DFT results

When CaPd6Au2 (#136) is calculated with DFT-r2SCAN, the main component Vzz of the EFG tensor at Au is -8.15 ×10²¹ V/m² and the asymmetry parameter of the electric field gradient at Au is 0.30.

When a Rh dopant on a Hf site in HfO glass (atomic ratio Hf:O = 33.3:66.7) (mean across sites) is calculated with DFT-r2SCAN (remark: the same calculation in HSE06 failed its lab check; a learned potential made the glass), the (0/-) acceptor level above the valence band is 1.35 eV, the (-/2-) double acceptor level above the valence band is 2.53 eV, the (2-/3-) triple acceptor level above the valence band is 3.14 eV and the (-/3-) transition level above the valence band is 2.84 eV.

When PdPtAuZn (#99) is calculated with DFT-r2SCAN, the main component Vzz of the EFG tensor at Au is -1.06 ×10²¹ V/m², the asymmetry parameter of the electric field gradient at Au is 0.00, the Au quadrupolar coupling magnitude is 14.1 MHz and the maximum gold nuclear quadrupole resonance (NQR) frequency is 7.04 MHz.

We ran r²SCAN+U shifted to the HSE06 gap on CdV2O(PO4)2 (Pnma) and found that its photon energy at which the direct absorption coefficient reaches 10 μm⁻¹ is 3.37 eV.

When CaRuVO6 (#163) is calculated with r²SCAN + SOC, the local orbital moment on Ru with [0.03 0 1] as the spin quantisation axis is -0.016 μ_B, the local orbital moment on V with [0.03 0 1] as the spin quantisation axis is -0.001 μ_B, the local orbital moment on O with [0.03 0 1] as the spin quantisation axis is 0.004 μ_B and the local orbital moment on Ru with [1 0 −0.01] as the spin quantisation axis is -0.013 μ_B.

We ran r²SCAN + SOC on Rb2NaCrH6 (#225) and found that its Cr orbital moment for magnetization along the c axis is -0.017 μ_B and its chromium orbital moment m_orb for S ∥ a is -0.017 μ_B.

We ran DFT-r2SCAN on the 197Au Mössbauer spectrum of Ba3Au2In (#123) and found that its gold quadrupole splitting Δ is -0.07 mm/s, its main component Vzz of the EFG tensor at Au is -0.68 ×10²¹ V/m² and its asymmetry parameter of the electric field gradient at Au is 0.00.

We ran r²SCAN with HSE06 band edges on an Al dopant on a Sn site in dolomite-type CaSn(BO3)2 (in the growth limit that most favours this defect) (remark: further charges may be stable) and found that its E_form (EF at midgap) is 0.44 eV.